DFT-PBEsol gives SnP [Fm-3m] (lattice fixed to that of SnAs) a calculated energy band gap of 0.00 eV.

DFT (LDA) gives a freestanding sheet of ZrSSe a calculated energy band gap of 0.63 eV.

PBE0@PBE predicts that Mg3ReH7 [P63/mmc] has a calculated energy band gap of 4.42 eV.

GW (G0W0@PBE) gives ScGa3N4 [P-6m2] (P = 6 GPa) a calculated energy band gap of 2.01 eV.

In the lab, InTlSe2 (I4/mcm) shows a band gap of 1.2 eV (indirect). revPBE+D3(BJ) gives InTlSe2 [I4/mcm] a calculated energy band gap of 0.00 eV.

Experiment gives unstrained OsAs2 (Pnnm) an optical gap of 0.9 eV (298 K, diffuse reflectance). DFT-PBE gives OsAs2 [Pnnm] (lattice fixed to that of CoAs2) a calculated energy band gap of 0.35 eV.

DFT-PBE predicts that Na2Ti2Sb2O [I4/mmm] (+2.4% biaxial strain in the (001) plane) has a calculated energy band gap of 0.00 eV.

DFT-PBEsol gives Sr2ZrTiO6 [I4/m] (P = 1.5 GPa) a calculated energy band gap of 2.70 eV.

DFT-r2SCAN gives Ca3AsBiO7 [I4mm] a calculated energy band gap of 0.00 eV.

DFT-HSE06 gives ScSbSeTe2 [Cm] a calculated energy band gap of 0.71 eV.

DFT-HSE06 gives HfSnO4 [Cmmm] a calculated energy band gap of 4.05 eV.

DFT-PBEsol predicts that Co4NiSi10 [R-3m] (biaxially strained by +2.4% in the (10-10) plane) has a calculated energy band gap of 0.00 eV.

DFT-PBEsol predicts that Ga6AlN3As4 [R3m] has a calculated energy band gap of 0.00 eV.

DFT (LDA) predicts that GeSi3 [Fmm2] (biaxially strained by +1% in the (100) plane) (remark: doubtful: the gap is so narrow that the bands may be crossed or inverted) has a calculated energy band gap of 0.05 eV.

HSE06@PBE predicts that Ge2Si3C5 [P3m1] (ε_biax = +3% in the (0001) plane, all other strains zero) has a calculated energy band gap of 2.79 eV.

DFT-PBEsol gives Co2Ni2SiGe3 [Pm] (biaxially strained by +0.8% in the (001) plane) a calculated energy band gap of 0.00 eV.